Computed values

crystal & space group & case & method & result \\
\hline
Al₅P₂Bi₃ & #44 & same cell size and shape as Al₅P₂Sb₃ & r²SCAN & mean NN distance 2.477 Å; average distance from the Bi site to its 4 nearest neighbors 2.668 Å \\
TaAlSi & P21/m & +1.5% biaxial strain in the (010) plane, other dimensions held & r²SCAN & mean NN distance 2.609 Å; minimum distance from Al to its nearest neighbors 2.608 Å; first-shell Al bond distance (max.) 3.214 Å \\
BiCaSe₂Br & #12 & same cell size and shape as CaBiS₂Br & r²SCAN & mean NN distance 2.791 Å; mean radius of the first coordination shell around the selenium site 2.857 Å \\
La3Ag3Si2Ge & P-62m & on the lattice of Gd3Ag3Si2Ge & PBEsol & mean NN distance 2.771 Å; average distance from the La site to its 15 nearest neighbors 3.263 Å \\
Ni₈Fe₃Mn & #69 & +1.5% shear deformation between [001] and [010] & PBEsol & mean NN distance 2.443 Å; minimum distance from Mn to its nearest neighbors 2.472 Å; first-shell Mn bond distance (max.) 2.563 Å \\
BaGe₇P₁₂ & #148 & +2% (0001) biaxial strain, out-of-plane dimension fixed & r²SCAN & mean NN distance 2.321 Å; minimum distance from Ge to its nearest neighbors 2.321 Å; first-shell Ge bond distance (max.) 2.586 Å \\
Zr₂TiLiO₆ & #87 & same cell size and shape as LiTiPb₂O₆ & r²SCAN & mean NN distance 1.983 Å; average distance from the Zr site to its 4 nearest neighbors 2.218 Å \\
TiZrMg₂O₆ & #146 & +3% (11-20) biaxial strain, out-of-plane dimension fixed & r²SCAN & mean NN distance 1.984 Å; minimum distance from Ti to its nearest neighbors 1.893 Å; first-shell Ti bond distance (max.) 2.184 Å \\
SnTe & #194 & same cell size and shape as PbTe & r²SCAN & mean NN distance 3.288 Å; average distance from the Sn site to its 6 nearest neighbors 3.288 Å \\
Ni₂PtCo₃W₂ & #25 & same cell size and shape as Fe₂Co₃PtNi₂ & r²SCAN & mean NN distance 2.474 Å; average distance from the W site to its 12 nearest neighbors 2.549 Å \\
SnCd₅S₅Se & #8 & same cell size and shape as Cd₅ZnS₅Se & r²SCAN & mean NN distance 2.532 Å; average distance from the Sn site to its 4 nearest neighbors 2.731 Å \\
Pd₂Se₃ & #148 & same cell size and shape as Pd₂Te₃ & r²SCAN & mean NN distance 2.608 Å; average distance from the Se site to its 4 nearest neighbors 2.673 Å \\
SrHOF & #186 & +3% shear deformation between [1-100] and [11-20] & HSE06 & mean NN distance 1.717 Å; minimum distance from Sr to its nearest neighbors 2.464 Å; first-shell Sr bond distance (max.) 3.173 Å \\
ScPt2Zn2 & P4/mmm & on the lattice of LaPt2Zn2 & PBEsol & mean NN distance 2.688 Å; average distance from the Sc site to its 16 nearest neighbors 3.338 Å \\
Ta₄WCrZr₂C₈ & #2 & +3% (001) biaxial strain, out-of-plane dimension fixed & r²SCAN & mean NN distance 2.216 Å; minimum distance from Ta to its nearest neighbors 2.164 Å; first-shell Ta bond distance (max.) 2.344 Å \\
Ag₃PS₄ & #31 & +6.75% shear deformation between [001] and [010] & HSE06 & mean NN distance 2.234 Å; minimum distance from P to its nearest neighbors 2.040 Å; first-shell P bond distance (max.) 2.057 Å \\
TaS₂ & - & nanosheet, uniaxial strain of +2.4% in the sheet plane, transverse to the shortest primitive vector & r²SCAN & mean NN distance 2.473 Å; z_max − z_min of the atomic positions 3.084 Å; minimum distance from Ta to its nearest neighbors 2.473 Å; first-shell Ta bond distance (max.) 2.497 Å; in-plane transverse strain -0.735 % \\
GaPd₄Pt₄ & #139 & same cell size and shape as Pt₄Ni₄Ga & r²SCAN & mean NN distance 2.574 Å; average distance from the Pd site to its 12 nearest neighbors 2.640 Å \\
Sb₄Te₃ & #166 & +2.4% [0001] uniaxial strain, lateral dimensions fixed & r2SCAN+D3(BJ) & mean NN distance 3.004 Å; minimum distance from Sb to its nearest neighbors 2.916 Å; first-shell Sb bond distance (max.) 3.179 Å \\
AlCdPt₆ & #123 & same cell size and shape as Pt₆InAl & r²SCAN & mean NN distance 2.742 Å; average distance from the Cd site to its 12 nearest neighbors 2.849 Å \\
Ni₂Cu₂LiLa & #164 & +2% (10-10) biaxial strain, out-of-plane dimension fixed & r²SCAN & mean NN distance 2.521 Å; minimum distance from La to its nearest neighbors 3.022 Å; first-shell La bond distance (max.) 3.387 Å \\
Al₂Cu₃La & #191 & same cell size and shape as LaAg₃Al₂ & r²SCAN & mean NN distance 2.799 Å; average distance from the Cu site to its 8 nearest neighbors 2.783 Å \\
Cu₃FeC₆N₆ & #162 & -1.5% (11-20) biaxial strain, out-of-plane dimension fixed & PBEsol & mean NN distance 1.324 Å; minimum distance from Fe to its nearest neighbors 1.837 Å; first-shell Fe bond distance (max.) 1.840 Å \\
Al₃Pd₂RhY₂La & #38 & +3% [001] uniaxial strain, lateral dimensions fixed & r²SCAN & mean NN distance 2.769 Å; minimum distance from La to its nearest neighbors 3.015 Å; first-shell La bond distance (max.) 3.430 Å \\
Ge5C & Fmmm & on the lattice of Si5C & r²SCAN & mean NN distance 2.128 Å; mean radius of the first coordination shell around the germanium site 2.285 Å \\
NaCl & #160 & +3% (11-20) biaxial strain, out-of-plane dimension fixed & r²SCAN & mean NN distance 2.714 Å; minimum distance from Cl to its nearest neighbors 2.712 Å; first-shell Cl bond distance (max.) 2.726 Å \\
Ru₄Ti₃ & #139 & same cell size and shape as Ti₃Cu₄ & r²SCAN & mean NN distance 2.547 Å; mean radius of the first coordination shell around the ruthenium site 2.739 Å \\
Ga₂Gd & #191 & +3% [1-100] uniaxial strain, lateral dimensions fixed & PBEsol & mean NN distance 2.687 Å; minimum distance from Ga to its nearest neighbors 2.446 Å; first-shell Ga bond distance (max.) 2.472 Å \\
Cs2TlAlCl6 & Fm-3m & on the lattice of Cs2TlRhCl6 & r²SCAN & mean NN distance 2.686 Å; average distance from the Al site to its 6 nearest neighbors 2.325 Å \\
AuLaSe₂ & #7 & same cell size and shape as LaAuS₂ & r²SCAN & mean NN distance 2.647 Å; mean radius of the first coordination shell around the selenium site 2.761 Å \\
PbPt₅P & #123 & +2.4% (110) biaxial strain, out-of-plane dimension fixed & r²SCAN & mean NN distance 2.560 Å; minimum distance from P to its nearest neighbors 2.459 Å; first-shell P bond distance (max.) 2.459 Å \\
GaInB₂As₄ & #1 & same cell size and shape as InGaB₂P₄ & r²SCAN & mean NN distance 2.144 Å \\